| compound | space group | method | result |
|---|---|---|---|
| palladium(II) disulfate (PdS2O7) | P2_1/c | r2SCAN meta-GGA | magnetic moment 0.00 μB/atom |
| VCr2Li3O6 | C2/m | r2SCAN+U | formation energy relative to the convex hull 2 meV per atom; ρ 4.27 g/cc |
| Mn3SiO4F2 | Pnma | r2SCAN+U | hole eff. mass (b direction) 1.7 m_e; effective hole mass along the crystallographic c axis 9.2 m_e |
| orthorhombic platinum dibismuthide | - | r2SCAN+rVV10 | bulk resistivity times mean free path along the axis where the product is largest 43.5 ×10⁻¹⁶ Ω m² |
| C15H9I2N | P-1 | r2SCAN with spin–orbit coupling | VB spin splitting 0.00 meV; linear spin-splitting coefficient for holes 0.00 eV Å; conduction-band spin splitting 0.00 meV; conduction band spin splitting parameter α_c 0.00 eV Å |
| AuPtZr | Cmcm | r2SCAN meta-GGA | ratio of absorption cross-section to particle volume for a small sphere suspended in water at wavelengths of 400 to 700 nm 9.0 μm²/μm³; ratio of absorption cross-section to particle volume for a small sphere suspended in water at wavelengths of 700 to 1350 nm 5.6 μm²/μm³ |
| Fr2NaCmBr6 | Fm-3m | r2SCAN+rVV10 | 300 K effective density of valence-band states N_V 1.9e+20 cm⁻³; energy offset ΔE to the next same-spin valence band 0.00 eV; energy separation between the spin-up and spin-down valence-band maxima 0.19 eV |
| AgTeSeBr | P21/c | r2SCAN+rVV10 | cell volume per atom 28.6 Å³/atom |
| NaAuBr4·2H2O | Pnma | r2SCAN+rVV10 | calculated bandgap 1.12 eV |
| Chevrel-phase Mo6NdSe8 | - | r2SCAN meta-GGA | Im ε_inter at ħω = 0.5 eV 7.4; Im ε_inter at ħω = 0.75 eV 4.0; Im ε_inter at ħω = 1 eV 2.5; Im ε_inter at ħω = 1.25 eV 3.9; Im ε_inter at ħω = 1.5 eV 4.6; Im ε_inter at ħω = 2 eV 11 |
| Pd13Y3B2 | P6/mmm | r2SCAN meta-GGA | mean Bader effective charge Q_B of Y 1.87 e; mean Bader effective charge Q_B of Pd -0.45 e; mean Bader effective charge Q_B of B 0.14 e |
| ScY2 | R3m | r2SCAN meta-GGA | reflectivity (450 nm) 54 %; reflectivity (550 nm) 56 %; reflectivity (633 nm) 55 %; reflectivity (650 nm) 56 % |